Relaxed structures from a DFT study of Ti substituting for Co at the coincidence interface of Si-terminated CoSi2(111) with N-terminated WC-type TaN(0001)

They can include metastable forms and reference structures, such as a clean host or a free molecule. Learned potentials proposed many of the starting structures, and made any amorphous part.

A periodic cell (Co34N48Si70Ta36Ti), relaxed in r2SCAN with the first 45 atoms held:
189
Lattice="9.3964 3.255 0 -7.5171 6.51 0 -0.7754 0.2275 25.0582" pbc="T T T"
Ta 1.243 6.477 20.294
Ta -1.62 7.061 20.345
Ta -4.402 7.584 20.32
Ta 0.317 9.251 20.282
Ta 0.34 1.654 20.4
Ta -2.516 2.176 20.389
Ta 5.021 3.206 20.403
Ta 2.19 3.766 20.399
Ta -0.641 4.386 20.411
Ta -3.502 4.877 20.402
Ta -6.312 5.417 20.385
Ta 4.037 5.917 20.4
N -1.221 1.073 21.616
N 5.325 4.849 21.649
N 1.466 8.096 21.562
N -2.223 3.815 21.657
N -5.101 4.271 21.656
N -0.349 6.086 21.668
N -5.903 7.038 21.727
N -1.121 8.677 21.718
N 3.455 2.626 21.77
N 0.604 3.313 21.799
N 2.375 5.402 21.755
N -3.159 6.54 21.75
Si 0.085 7.573 22.545
Si -4.241 7.507 22.83
Si 1.646 4.193 22.98
Si -0.588 0.895 23.198
Si -2.207 4.074 23.346
Si 5.314 4.475 23.313
Si 3.679 7.435 23.266
Co -2.213 6.383 23.612
Co -6.064 6.495 23.664
Co 6.92 2.899 23.793
Co 3.489 3.047 23.754
Co 1.75 6.306 23.801
Co -0.223 3.015 23.899
Co -4.011 3.235 24.411
Si -0.274 5.268 24.539
Si -4.089 5.486 24.519
Si 1.522 8.485 24.531
Si -2.158 1.924 24.7
Si 1.625 2.029 24.684
Si 3.479 5.184 24.723
Si -2.314 8.387 24.719
Si -1.399 6.022 0.989
Si 2.323 6.047 1.033
Si -5.228 6.065 0.996
Si 0.395 9.255 1.05
Si 0.46 2.781 1.109
Si 4.194 2.787 1.092
Si 6.033 5.936 1.459
Co -3.317 4.918 1.708
Co 0.439 4.958 1.795
Co 2.302 8.219 1.769
Co -1.429 1.652 1.887
Co 2.338 1.674 1.871
Co 4.132 4.917 1.932
Co -1.474 8.154 1.868
Si 0.458 0.596 2.632
Si -1.419 3.867 2.642
Si -3.336 7.067 2.642
Si 0.436 7.111 2.609
Si 4.146 7.142 2.639
Si 2.265 3.84 2.674
Si 6.057 3.785 2.671
Si -3.337 4.931 4.104
Si 0.411 4.936 4.137
Si 2.295 8.198 4.119
Si -1.473 1.666 4.182
Si 2.295 1.679 4.175
Si 4.134 4.933 4.211
Si -1.475 8.168 4.165
Co 0.411 0.598 4.929
Co -1.467 3.836 4.934
Co 6.015 3.835 4.927
Co -3.347 7.091 4.935
Co 0.424 7.106 4.903
Co 4.175 7.126 4.931
Co 2.263 3.842 4.981
Si 4.13 2.747 5.749
Si -5.234 6.029 5.708
Si -1.458 6.011 5.67
Si 2.285 6.026 5.707
Si 6.037 6.017 5.713
Si 0.411 9.268 5.667
Si 0.405 2.756 5.756
Si 6.01 3.809 7.12
Si 0.394 0.578 7.205
Si -1.463 3.82 7.216
Si -3.385 7.134 7.219
Si 0.402 7.1 7.19
Si 4.141 7.1 7.213
Si 2.252 3.848 7.265
Co -1.479 5.998 7.979
Co 2.242 6.049 8.032
Co -5.253 6.052 8.038
Co 0.37 9.27 7.968
Co 0.416 2.735 8.146
Co 4.135 2.783 8.13
Co 6.024 5.937 8.063
Si -3.371 4.902 8.52
Si -1.39 1.69 8.717
Si -1.485 8.085 8.713
Si 0.399 4.935 8.798
Si 3.976 5.017 8.85
Si 2.28 8.195 8.773
Si 2.284 1.688 8.895
Ti 5.985 3.869 9.669
Si 0.515 9.198 10.191
Si -5.327 6.121 10.318
Si -1.41 6.142 10.275
Si -3.41 2.898 10.381
Si 2.211 6.075 10.366
Si 0.379 2.724 10.46
Si 3.928 2.794 10.485
Co -3.367 5.047 10.668
Co 0.335 4.936 11.062
Co -1.412 8.339 11.134
Co 2.201 8.309 11.127
Co 4.093 5.05 11.23
Co 2.349 1.614 11.485
Si -1.634 3.958 11.623
Si -3.225 7.034 11.65
Si 4.175 7.3 11.609
Si 0.158 0.718 11.903
Si 0.354 7.13 11.97
Si 2.078 3.878 12.207
Si 6.486 3.863 12.252
N -1.301 1 13.014
N 1.487 8.054 13.113
N -1.274 8.755 13.124
N 3.261 2.738 13.23
N 5.342 4.805 13.163
N -0.246 6.017 13.202
N -6.097 7.12 13.155
N -2.129 3.811 13.253
N -5.009 4.309 13.277
N 2.509 5.292 13.275
N -3.143 6.544 13.281
N 0.697 3.316 13.351
Ta -2.502 2.189 14.536
Ta 4.957 3.22 14.529
Ta -3.454 4.886 14.524
Ta -6.294 5.414 14.484
Ta 4.091 5.923 14.525
Ta -1.571 7.066 14.516
Ta -4.455 7.593 14.521
Ta 0.31 9.199 14.515
Ta 0.271 1.668 14.571
Ta -0.606 4.369 14.556
Ta 1.299 6.484 14.551
Ta 2.182 3.783 14.714
N -1.278 1.088 16.018
N -2.204 3.798 16.011
N -5.026 4.329 15.995
N 5.318 4.867 16.016
N -0.318 5.972 16.02
N -3.152 6.506 15.995
N -5.986 7.052 16.005
N 1.562 8.136 15.991
N -1.27 8.675 15.998
N 3.438 2.68 16.06
N 0.599 3.253 16.084
N 2.521 5.426 16.069
Ta -6.278 5.418 17.435
Ta 1.242 6.508 17.442
Ta -1.586 7.047 17.434
Ta -4.405 7.578 17.446
Ta 0.298 9.223 17.423
Ta 0.291 1.625 17.474
Ta -2.523 2.172 17.462
Ta 5.002 3.248 17.461
Ta 2.182 3.789 17.511
Ta -0.651 4.342 17.478
Ta -3.466 4.875 17.453
Ta 4.068 5.962 17.469
N 1.555 8.136 18.842
N -1.259 1.103 18.882
N 3.446 2.701 18.905
N 0.607 3.266 18.926
N -2.216 3.809 18.918
N -5.043 4.33 18.905
N 5.315 4.865 18.913
N 2.498 5.408 18.896
N -0.34 5.975 18.871
N -3.156 6.494 18.879
N -5.977 7.041 18.892
N -1.266 8.673 18.865

A slab (Co34N48Si70Ta36Ti), relaxed in r2SCAN with the first 45 atoms held:
189
Lattice="9.3964 3.255 0 -7.5171 6.51 0 0 0 36.38" pbc="T T F"
Ta 7.834 2.741 13.385
Ta 1.243 6.477 13.397
Ta -1.62 7.061 13.447
Ta -4.402 7.584 13.423
Ta 0.34 1.654 13.502
Ta 5.021 3.206 13.506
Ta 2.19 3.766 13.502
Ta -0.641 4.386 13.514
Ta -3.502 4.877 13.504
Ta 6.88 5.431 13.491
Ta 4.037 5.917 13.502
Ta 3.084 8.672 13.487
N -1.221 1.073 14.719
N 1.466 8.096 14.665
N -2.223 3.815 14.759
N 5.325 4.849 14.752
N -0.349 6.086 14.77
N -5.903 7.038 14.83
N 4.295 7.526 14.759
N -1.121 8.677 14.821
N 3.455 2.626 14.873
N 0.604 3.313 14.901
N 2.375 5.402 14.858
N -3.159 6.54 14.853
Si 0.085 7.573 15.648
Si -4.241 7.507 15.932
Si 1.646 4.193 16.083
Si -0.588 0.895 16.301
Si -2.207 4.074 16.448
Si 5.314 4.475 16.415
Si 3.679 7.435 16.369
Co -2.213 6.383 16.715
Co -6.064 6.495 16.767
Co 6.92 2.899 16.895
Co 3.489 3.047 16.857
Co 1.75 6.306 16.904
Co -0.223 3.015 17.001
Co 5.385 6.49 17.513
Si -0.274 5.268 17.642
Si -4.089 5.486 17.621
Si 1.522 8.485 17.634
Si -2.158 1.924 17.802
Si 5.203 1.877 17.822
Si 1.625 2.029 17.787
Si 3.479 5.184 17.825
Ti 1.859 2.172 5.393
N 1.561 0.622 6.357
N 3.35 2.683 6.358
N 0.669 3.202 6.362
N -1.25 1.096 6.515
N 6.2 2.166 6.485
N -2.171 3.782 6.507
N -5.037 4.379 6.502
N 5.273 4.855 6.504
N 2.486 5.398 6.515
N -0.309 5.927 6.487
N -3.17 6.52 6.514
N 1.566 8.175 6.48
Ta 7.786 2.704 7.541
Ta 1.243 6.53 7.541
Ta -1.569 7.029 7.546
Ta 4.951 3.236 7.609
Ta -0.61 4.308 7.614
Ta -3.447 4.861 7.569
Ta 6.851 5.415 7.57
Ta -6.276 5.464 7.603
Ta 4.06 5.986 7.57
Ta 0.252 1.613 7.674
Ta 2.186 3.838 7.676
Ta -4.372 7.56 7.669
N 1.546 0.542 9.135
N 6.243 2.171 9.124
N 3.427 2.707 9.138
N 0.611 3.252 9.144
N -2.211 3.797 9.148
N 5.31 4.877 9.146
N -0.338 5.957 9.127
N 4.365 7.586 9.143
N 1.553 8.131 9.119
N 8.122 4.348 9.153
N 2.495 5.418 9.154
N -3.152 6.496 9.152
Ta 7.814 2.712 10.532
Ta 1.235 6.503 10.535
Ta -1.586 7.047 10.544
Ta 0.295 1.63 10.578
Ta 4.999 3.252 10.564
Ta 2.178 3.792 10.579
Ta -0.65 4.338 10.572
Ta -3.468 4.872 10.573
Ta 6.872 5.428 10.574
Ta 4.057 5.958 10.574
Ta -4.404 7.586 10.562
Ta 3.114 8.67 10.555
N 1.55 8.131 11.949
N 1.539 0.533 12.003
N -1.259 1.104 11.989
N 6.249 2.165 11.973
N 3.44 2.708 12.008
N 0.611 3.267 12.025
N -2.213 3.807 12.026
N 5.311 4.867 12.021
N 2.491 5.405 11.995
N -0.341 5.971 11.975
N -3.155 6.493 11.991
N 4.35 7.583 12.017
Si 7.145 2.966 19.211
Si -2.169 6.25 19.15
Si -5.998 6.286 19.153
Si 1.558 6.266 19.194
Si -0.305 3.003 19.267
Si 3.428 3.01 19.25
Si 5.277 6.143 19.615
Co -4.084 5.127 19.863
Co 1.537 8.435 19.931
Co 1.574 1.891 20.028
Co 5.276 1.871 20.039
Co -0.326 5.183 19.954
Co 3.376 5.133 20.096
Co 7.212 5.123 20.058
Si -0.298 0.808 20.791
Si -2.176 4.087 20.786
Si 1.504 4.057 20.811
Si -4.098 7.28 20.787
Si -0.328 7.333 20.773
Si 3.387 7.357 20.786
Si 5.3 4.007 20.854
Si 1.547 1.889 22.331
Si 5.3 1.878 22.345
Si -4.087 5.143 22.261
Si -0.331 5.16 22.297
Si 1.541 8.411 22.284
Si 3.409 5.143 22.381
Si 7.179 5.134 22.363
Co -0.333 0.799 23.082
Co -2.211 4.066 23.073
Co 1.526 4.058 23.101
Co 5.29 4.051 23.127
Co -4.096 7.291 23.074
Co -0.322 7.321 23.066
Co 3.427 7.339 23.074
Si -2.205 6.229 23.835
Si 1.549 6.238 23.844
Si 5.301 6.238 23.843
Si -0.346 2.97 23.86
Si 3.409 2.957 23.865
Si 7.183 2.97 23.854
Si -5.976 6.231 23.858
Si -0.347 0.801 25.373
Si -2.2 4.048 25.388
Si 5.286 4.043 25.417
Si 1.548 4.062 25.384
Si -4.09 7.3 25.37
Si -0.331 7.312 25.375
Si 3.423 7.329 25.387
Co -2.212 6.226 26.138
Co 1.546 6.226 26.145
Co 5.304 6.226 26.141
Co 3.399 2.945 26.179
Co -0.312 2.961 26.173
Co 7.185 2.968 26.153
Co -5.981 6.249 26.169
Si 1.541 1.879 26.941
Si 5.313 1.882 26.923
Si -4.095 5.131 26.911
Si -0.339 5.146 26.917
Si 3.432 5.138 26.918
Si 7.177 5.145 26.918
Si 1.543 8.384 26.924
Si 7.171 2.964 28.444
Si -2.202 6.216 28.436
Si 1.549 6.237 28.439
Si 5.304 6.224 28.446
Si 3.392 2.935 28.459
Si -0.292 2.962 28.455
Si -5.988 6.274 28.457
Co -2.164 1.929 29.212
Co 5.279 1.898 29.218
Co -0.335 5.111 29.212
Co 3.441 5.075 29.212
Co -4.155 5.158 29.202
Co 1.572 8.406 29.217
Si -2.273 4.101 29.845
Si 5.372 4.083 29.849
Si 3.417 7.236 29.845
Si -0.445 0.737 29.877
Si 1.548 4.179 29.87
Si -3.989 7.243 29.866
Si -0.334 7.309 29.857

A slab (Co34N48Si70Ta36Ti), relaxed in r2SCAN with the first 45 atoms held:
189
Lattice="9.3964 3.255 0 -7.5171 6.51 0 0 0 36.38" pbc="T T F"
Ta 7.834 2.741 13.385
Ta 1.243 6.477 13.397
Ta -1.62 7.061 13.447
Ta -4.402 7.584 13.423
Ta 0.34 1.654 13.502
Ta 5.021 3.206 13.506
Ta 2.19 3.766 13.502
Ta -0.641 4.386 13.514
Ta -3.502 4.877 13.504
Ta 6.88 5.431 13.491
Ta 4.037 5.917 13.502
Ta 3.084 8.672 13.487
N -1.221 1.073 14.719
N 1.466 8.096 14.665
N -2.223 3.815 14.759
N 5.325 4.849 14.752
N -0.349 6.086 14.77
N -5.903 7.038 14.83
N 4.295 7.526 14.759
N -1.121 8.677 14.821
N 3.455 2.626 14.873
N 0.604 3.313 14.901
N 2.375 5.402 14.858
N -3.159 6.54 14.853
Si 0.085 7.573 15.648
Si -4.241 7.507 15.932
Si 1.646 4.193 16.083
Si -0.588 0.895 16.301
Si -2.207 4.074 16.448
Si 5.314 4.475 16.415
Si 3.679 7.435 16.369
Co -2.213 6.383 16.715
Co -6.064 6.495 16.767
Co 6.92 2.899 16.895
Co 3.489 3.047 16.857
Co 1.75 6.306 16.904
Co -0.223 3.015 17.001
Co 5.385 6.49 17.513
Si -0.274 5.268 17.642
Si -4.089 5.486 17.621
Si 1.522 8.485 17.634
Si -2.158 1.924 17.802
Si 5.203 1.877 17.822
Si 1.625 2.029 17.787
Si 3.479 5.184 17.825
N 1.542 0.548 6.513
N 6.242 2.172 6.504
N 3.427 2.716 6.516
N 0.609 3.262 6.521
N -2.211 3.803 6.524
N 8.124 4.349 6.513
N 5.307 4.887 6.523
N 2.492 5.427 6.514
N -0.333 5.969 6.507
N -3.156 6.51 6.512
N 4.364 7.598 6.52
N 1.545 8.142 6.5
Ta 3.112 1.078 7.578
Ta 0.295 1.626 7.587
Ta 7.812 2.709 7.565
Ta 4.995 3.249 7.584
Ta 2.177 3.792 7.588
Ta -0.644 4.336 7.591
Ta -3.465 4.875 7.592
Ta 6.874 5.423 7.594
Ta 4.058 5.961 7.593
Ta 1.237 6.503 7.567
Ta -1.587 7.045 7.571
Ta 3.113 8.674 7.578
N 1.546 0.539 9.144
N 6.243 2.166 9.133
N 3.429 2.708 9.148
N 8.127 4.347 9.144
N 2.493 5.413 9.145
N -0.334 5.957 9.137
N -3.154 6.499 9.143
N 1.551 8.132 9.128
N 0.609 3.253 9.154
N -2.212 3.794 9.157
N 5.308 4.878 9.156
N 4.368 7.585 9.152
Ta 7.815 2.714 10.536
Ta 1.236 6.502 10.54
Ta -1.587 7.046 10.549
Ta 3.113 1.078 10.553
Ta 0.297 1.63 10.57
Ta 4.996 3.251 10.568
Ta 2.177 3.79 10.571
Ta -0.647 4.337 10.576
Ta -3.468 4.873 10.576
Ta 6.873 5.427 10.578
Ta 4.056 5.958 10.577
Ta 3.114 8.674 10.558
N 1.54 0.534 12.001
N -1.255 1.105 11.991
N 6.249 2.165 11.976
N 3.439 2.707 12.006
N 0.612 3.267 12.024
N -2.214 3.808 12.03
N 5.311 4.867 12.024
N 2.49 5.401 11.996
N -0.342 5.971 11.979
N -3.158 6.495 11.992
N 4.35 7.582 12.02
N 1.55 8.13 11.952
Si 7.144 2.967 19.212
Si -5.997 6.287 19.154
Si -2.168 6.25 19.151
Si 1.559 6.266 19.195
Si -0.306 3.006 19.269
Si 3.431 3.011 19.251
Si 5.275 6.144 19.614
Co -4.086 5.128 19.858
Co 1.536 8.434 19.929
Co 1.576 1.895 20.026
Co 5.278 1.871 20.041
Co -0.325 5.185 19.955
Co 3.376 5.133 20.098
Co 7.208 5.125 20.058
Si -0.298 0.811 20.774
Si -2.177 4.09 20.781
Si 1.504 4.06 20.815
Si -4.098 7.282 20.782
Si -0.328 7.334 20.779
Si 3.385 7.358 20.784
Si 5.297 4.007 20.86
Si 1.549 1.899 22.331
Si 5.305 1.883 22.349
Si -4.091 5.145 22.255
Si -0.332 5.164 22.301
Si 1.543 8.41 22.284
Si 3.414 5.14 22.383
Si 7.167 5.14 22.363
Co -0.339 0.807 23.053
Co 5.285 4.048 23.141
Co -2.22 4.074 23.064
Co 1.532 4.069 23.107
Co -4.092 7.297 23.066
Co -0.319 7.325 23.078
Co 3.428 7.33 23.072
Si -0.347 2.978 23.84
Si -5.981 6.237 23.824
Si -2.206 6.236 23.842
Si 3.403 2.955 23.887
Si 7.19 2.978 23.861
Si 1.55 6.242 23.871
Si 5.304 6.238 23.863
Si -0.33 0.82 25.348
Si 5.278 4.048 25.431
Si -2.207 4.064 25.371
Si 1.543 4.085 25.398
Si -4.089 7.307 25.367
Si -0.326 7.327 25.383
Si 3.439 7.307 25.38
Co -0.325 2.98 26.132
Co -5.975 6.233 26.102
Co 3.367 2.939 26.215
Co 7.204 2.993 26.16
Co -2.209 6.23 26.151
Co 5.322 6.227 26.179
Co 1.554 6.25 26.191
Si 5.296 1.894 26.903
Si -4.091 5.147 26.922
Si 3.433 5.134 26.936
Si -0.327 5.159 26.925
Si 1.549 8.409 26.948
Si -2.194 1.902 26.954
Si 1.493 1.856 27.048
Si -5.965 6.184 28.322
Si 7.2 2.996 28.406
Si -0.338 3.054 28.37
Si -2.218 6.249 28.442
Si 3.322 2.899 28.528
Si 5.351 6.24 28.482
Si 1.574 6.254 28.493
Co 5.339 1.923 29.169
Co 3.481 5.108 29.209
Co -4.149 5.203 29.248
Co -0.325 5.168 29.237
Co -2.094 1.951 29.317
Co 1.616 8.47 29.319
Si 5.375 4.071 29.829
Ti 1.154 1.627 29.869
Si -2.268 4.166 29.871
Si 1.609 4.169 29.942
Si 3.463 7.223 29.859
Si -0.325 7.351 29.85
Si -3.915 7.337 29.964
Si 8.366 3.67 30.452

A slab (Co34N48Si70Ta36Ti), relaxed in r2SCAN with the first 45 atoms held:
189
Lattice="9.3964 3.255 0 -7.5171 6.51 0 0 0 36.38" pbc="T T F"
Ta 7.834 2.741 13.385
Ta 1.243 6.477 13.397
Ta -1.62 7.061 13.447
Ta -4.402 7.584 13.423
Ta 0.34 1.654 13.502
Ta 5.021 3.206 13.506
Ta 2.19 3.766 13.502
Ta -0.641 4.386 13.514
Ta -3.502 4.877 13.504
Ta 6.88 5.431 13.491
Ta 4.037 5.917 13.502
Ta 3.084 8.672 13.487
N -1.221 1.073 14.719
N 1.466 8.096 14.665
N -2.223 3.815 14.759
N 5.325 4.849 14.752
N -0.349 6.086 14.77
N -5.903 7.038 14.83
N 4.295 7.526 14.759
N -1.121 8.677 14.821
N 3.455 2.626 14.873
N 0.604 3.313 14.901
N 2.375 5.402 14.858
N -3.159 6.54 14.853
Si 0.085 7.573 15.648
Si -4.241 7.507 15.932
Si 1.646 4.193 16.083
Si -0.588 0.895 16.301
Si -2.207 4.074 16.448
Si 5.314 4.475 16.415
Si 3.679 7.435 16.369
Co -2.213 6.383 16.715
Co -6.064 6.495 16.767
Co 6.92 2.899 16.895
Co 3.489 3.047 16.857
Co 1.75 6.306 16.904
Co -0.223 3.015 17.001
Co 5.385 6.49 17.513
Si -0.274 5.268 17.642
Si -4.089 5.486 17.621
Si 1.522 8.485 17.634
Si -2.158 1.924 17.802
Si 5.203 1.877 17.822
Si 1.625 2.029 17.787
Si 3.479 5.184 17.825
N 1.542 0.548 6.513
N 6.242 2.172 6.504
N 3.427 2.716 6.516
N 0.609 3.262 6.521
N -2.211 3.803 6.524
N 8.124 4.349 6.513
N 5.307 4.887 6.523
N 2.492 5.427 6.514
N -0.333 5.969 6.507
N -3.156 6.51 6.512
N 4.364 7.598 6.519
N 1.545 8.142 6.5
Ta 3.112 1.078 7.578
Ta 0.295 1.626 7.587
Ta 7.812 2.709 7.564
Ta 4.995 3.249 7.584
Ta 2.178 3.792 7.588
Ta -0.644 4.336 7.591
Ta -3.465 4.875 7.592
Ta 6.874 5.423 7.594
Ta 4.058 5.961 7.593
Ta 1.237 6.503 7.567
Ta -1.587 7.045 7.571
Ta 3.113 8.674 7.578
N 1.546 0.539 9.144
N 6.243 2.166 9.133
N 3.429 2.708 9.148
N 8.127 4.347 9.144
N 2.493 5.413 9.145
N -0.334 5.957 9.137
N -3.154 6.499 9.143
N 1.551 8.132 9.128
N 0.609 3.253 9.154
N -2.212 3.794 9.157
N 5.308 4.878 9.156
N 4.368 7.585 9.152
Ta 7.815 2.714 10.536
Ta 1.236 6.502 10.54
Ta -1.587 7.046 10.549
Ta 3.113 1.078 10.553
Ta 0.297 1.63 10.57
Ta 4.996 3.251 10.568
Ta 2.177 3.79 10.571
Ta -0.647 4.336 10.576
Ta -3.468 4.873 10.576
Ta 6.873 5.427 10.578
Ta 4.056 5.958 10.577
Ta 3.114 8.673 10.558
N 1.54 0.534 12.001
N -1.255 1.105 11.991
N 6.249 2.165 11.976
N 3.439 2.707 12.006
N 0.612 3.267 12.024
N -2.214 3.808 12.03
N 5.311 4.867 12.024
N 2.49 5.401 11.996
N -0.342 5.971 11.979
N -3.158 6.495 11.992
N 4.35 7.582 12.02
N 1.551 8.13 11.952
Si -2.167 6.25 19.149
Si 7.143 2.966 19.213
Si -6 6.288 19.154
Si 1.562 6.271 19.195
Si -0.305 3.005 19.268
Si 3.429 3.008 19.254
Si 5.278 6.148 19.616
Co -4.087 5.133 19.852
Co -0.319 5.188 19.949
Co 1.534 8.439 19.937
Co 1.571 1.894 20.035
Co 5.277 1.867 20.044
Co 3.379 5.134 20.098
Co 7.21 5.122 20.053
Si -0.302 0.812 20.801
Si -2.178 4.093 20.769
Si 1.506 4.063 20.819
Si -4.101 7.282 20.792
Si -0.328 7.335 20.784
Si 3.384 7.361 20.787
Si 5.301 4.008 20.856
Si -4.092 5.149 22.238
Si 1.553 1.89 22.342
Si -0.329 5.159 22.285
Si 1.539 8.411 22.296
Si 5.302 1.888 22.353
Si 3.406 5.144 22.381
Si 7.182 5.139 22.352
Co -2.218 4.076 23.038
Co -0.335 0.808 23.103
Co 1.523 4.06 23.115
Co 5.296 4.067 23.136
Co -4.091 7.288 23.087
Co -0.331 7.311 23.091
Co 3.436 7.342 23.073
Si -0.334 2.972 23.884
Si 3.413 2.961 23.872
Si 7.184 2.967 23.864
Si -5.98 6.237 23.87
Si -2.209 6.244 23.881
Si 1.559 6.245 23.858
Si 5.291 6.236 23.884
Si -2.215 4.062 25.232
Si -0.329 0.809 25.404
Si 1.546 4.043 25.405
Si 5.289 4.068 25.419
Si -4.069 7.325 25.384
Si -0.339 7.305 25.394
Si 3.436 7.316 25.372
Co 7.179 2.935 26.164
Co -0.377 2.997 26.23
Co 3.423 2.97 26.186
Co -2.217 6.189 26.231
Co 1.59 6.239 26.162
Co -5.977 6.253 26.18
Co 5.331 6.259 26.234
Si 7.167 4.981 26.926
Si -4.213 5.215 26.913
Si -0.193 5.234 26.928
Si 1.55 8.404 26.949
Si 1.55 1.896 26.953
Si 5.308 1.879 26.958
Si 3.435 5.133 26.96
Ti -2.198 4.051 27.738
Si -0.181 2.887 28.549
Si 3.435 2.976 28.488
Si 7.193 2.985 28.5
Si -5.928 6.203 28.509
Si 1.539 6.225 28.497
Si 5.175 6.183 28.583
Si -2.229 6.352 28.587
Co 1.575 8.428 29.248
Co 1.581 1.828 29.282
Co 5.336 1.897 29.281
Co -2.243 1.951 29.286
Co -0.377 5.129 29.289
Co 3.403 5.138 29.287
Si -0.373 0.801 29.911
Si 1.56 4.048 29.932
Si 5.297 4.02 29.93
Si -0.266 7.34 29.904
Si 3.307 7.273 29.942
Si -4.069 7.445 29.98
Si -1.772 3.809 30.399

A slab (Co34N48Si70Ta36Ti), relaxed in r2SCAN with the first 45 atoms held:
189
Lattice="9.3964 3.255 0 -7.5171 6.51 0 0 0 36.38" pbc="T T F"
Ta 7.834 2.741 13.385
Ta 1.243 6.477 13.397
Ta -1.62 7.061 13.447
Ta -4.402 7.584 13.423
Ta 0.34 1.654 13.502
Ta 5.021 3.206 13.506
Ta 2.19 3.766 13.502
Ta -0.641 4.386 13.514
Ta -3.502 4.877 13.504
Ta 6.88 5.431 13.491
Ta 4.037 5.917 13.502
Ta 3.084 8.672 13.487
N -1.221 1.073 14.719
N 1.466 8.096 14.665
N -2.223 3.815 14.759
N 5.325 4.849 14.752
N -0.349 6.086 14.77
N -5.903 7.038 14.83
N 4.295 7.526 14.759
N -1.121 8.677 14.821
N 3.455 2.626 14.873
N 0.604 3.313 14.901
N 2.375 5.402 14.858
N -3.159 6.54 14.853
Si 0.085 7.573 15.648
Si -4.241 7.507 15.932
Si 1.646 4.193 16.083
Si -0.588 0.895 16.301
Si -2.207 4.074 16.448
Si 5.314 4.475 16.415
Si 3.679 7.435 16.369
Co -2.213 6.383 16.715
Co -6.064 6.495 16.767
Co 6.92 2.899 16.895
Co 3.489 3.047 16.857
Co 1.75 6.306 16.904
Co -0.223 3.015 17.001
Co 5.385 6.49 17.513
Si -0.274 5.268 17.642
Si -4.089 5.486 17.621
Si 1.522 8.485 17.634
Si -2.158 1.924 17.802
Si 5.203 1.877 17.822
Si 1.625 2.029 17.787
Si 3.479 5.184 17.825
N 1.542 0.548 6.512
N 6.242 2.172 6.504
N 3.427 2.716 6.516
N 0.609 3.262 6.521
N -2.211 3.803 6.524
N 8.124 4.349 6.513
N 5.307 4.887 6.523
N 2.492 5.427 6.514
N -0.333 5.97 6.507
N -3.156 6.51 6.512
N 4.364 7.598 6.519
N 1.545 8.142 6.5
Ta 3.112 1.078 7.578
Ta 0.295 1.626 7.587
Ta 7.812 2.71 7.564
Ta 4.995 3.249 7.584
Ta 2.178 3.793 7.587
Ta -0.644 4.336 7.591
Ta -3.465 4.875 7.592
Ta 6.874 5.423 7.594
Ta 4.058 5.961 7.593
Ta 1.237 6.503 7.567
Ta -1.587 7.045 7.571
Ta 3.113 8.675 7.578
N 1.546 0.539 9.144
N 6.243 2.166 9.133
N 3.429 2.708 9.148
N 8.127 4.347 9.144
N 2.493 5.414 9.145
N -0.334 5.957 9.137
N -3.154 6.499 9.143
N 1.551 8.132 9.128
N 0.609 3.253 9.154
N -2.212 3.794 9.157
N 5.308 4.878 9.156
N 4.368 7.585 9.152
Ta 7.815 2.714 10.536
Ta 1.236 6.502 10.54
Ta -1.587 7.046 10.549
Ta 3.113 1.078 10.553
Ta 0.297 1.63 10.57
Ta 4.996 3.251 10.568
Ta 2.177 3.79 10.571
Ta -0.647 4.337 10.576
Ta -3.468 4.873 10.576
Ta 6.873 5.427 10.578
Ta 4.056 5.958 10.577
Ta 3.114 8.673 10.558
N 1.54 0.534 12.001
N -1.255 1.105 11.991
N 6.249 2.165 11.976
N 3.439 2.707 12.006
N 0.612 3.267 12.024
N -2.214 3.808 12.03
N 5.311 4.867 12.024
N 2.49 5.401 11.996
N -0.342 5.971 11.979
N -3.158 6.495 11.992
N 4.35 7.582 12.02
N 1.55 8.13 11.952
Si 7.148 2.962 19.213
Si -2.169 6.248 19.15
Si -5.997 6.279 19.154
Si 1.563 6.26 19.196
Si -0.304 2.998 19.268
Si 3.431 3.005 19.254
Si 5.29 6.141 19.616
Co -4.082 5.126 19.866
Co -0.327 5.182 19.946
Co 1.538 8.428 19.936
Co 1.576 1.883 20.021
Co 5.278 1.867 20.043
Co 3.387 5.132 20.09
Co 7.221 5.117 20.064
Si -0.293 0.802 20.797
Si -2.173 4.085 20.789
Si 1.507 4.055 20.793
Si -4.098 7.275 20.79
Si -0.329 7.327 20.781
Si 3.391 7.352 20.791
Si 5.305 4.003 20.857
Si 1.55 1.877 22.32
Si -4.083 5.13 22.268
Si -0.329 5.158 22.283
Si 1.547 8.404 22.291
Si 5.309 1.864 22.351
Si 3.422 5.133 22.368
Si 7.179 5.124 22.369
Co -0.329 0.794 23.096
Co 5.291 4.036 23.135
Co -2.196 4.058 23.08
Co 1.531 4.051 23.066
Co -4.099 7.284 23.081
Co -0.313 7.308 23.087
Co 3.427 7.319 23.085
Si -2.208 6.224 23.846
Si 3.422 2.941 23.884
Si -0.347 2.955 23.886
Si 7.19 2.96 23.875
Si -5.974 6.214 23.865
Si 1.552 6.238 23.88
Si 5.314 6.231 23.853
Si 1.547 4.047 25.249
Si -0.353 0.799 25.388
Si -2.196 4.04 25.385
Si 5.306 4.022 25.417
Si -4.09 7.303 25.378
Si -0.315 7.312 25.388
Si 3.424 7.304 25.39
Co -0.291 2.969 26.232
Co 3.386 2.96 26.229
Co 7.188 2.957 26.187
Co -5.983 6.197 26.176
Co -2.232 6.244 26.153
Co 1.548 6.171 26.226
Co 5.343 6.224 26.155
Si 1.547 1.728 26.929
Si -4.092 5.124 26.936
Si -0.472 5.2 26.92
Si 3.571 5.194 26.913
Si 1.541 8.385 26.948
Si 5.312 1.884 26.957
Si 7.192 5.134 26.955
Ti 1.55 4.057 27.75
Si 7.18 2.959 28.487
Si -2.201 6.201 28.489
Si 5.293 6.208 28.492
Si -5.969 6.26 28.508
Si 1.547 6.388 28.539
Si -0.432 2.878 28.583
Si 3.536 2.864 28.574
Co -4.128 5.13 29.233
Co 5.32 1.847 29.284
Co -0.295 5.093 29.287
Co 3.388 5.065 29.28
Co 7.164 5.144 29.279
Co 1.582 8.438 29.279
Si 5.343 4.05 29.924
Si -2.268 4.085 29.898
Si -3.994 7.205 29.939
Si -0.33 7.312 29.927
Si 3.45 7.263 29.901
Si -0.453 0.737 29.979
Si 1.546 4.562 30.403
